[HISS+SOC] MgLaNiAl (Cmc21): DOS within ~0.2 eV of EF = 0.285 states/eV per atom
[WC] InAl2BP4 (Amm2, orthorhombic), zinc at the boron position, site fraction 1/4 (remark: doubtful: it includes the strain energy of another functional's geometry): substitution energy = -1.4 eV
[MS2] rutile CrO2 (P42/mnm), (100) surface, 11.0 Å film: E_vac − EF = 6.6 eV
[r2SCAN] monoclinic In5Ga2P2As5 (Cm), Pb_In center (site 1 of 5), on 1 of 20 sublattice sites: lattice parameter a = 7.292 angstrom, cell length b = 4.207 angstrom, unit-cell parameter c = 24.15 angstrom, avg. dopant–NN distance (4 neighbors) = 2.697 angstrom, relative change in volume per atom = 0.947 %